r²SCAN run on Cu5AuAg2 (Amm2, no. 38), at a pressure of 5 GPa finished: length of lattice vector a = 3.763 Å, cell parameter along the b axis = 7.395 Å, cell length c = 7.656 Å, density ρ = 11.39 g/cm3, mean nearest-neighbour distance = 2.612 Å, distance from copper to the closest atom in its first coordination shell = 2.588 Å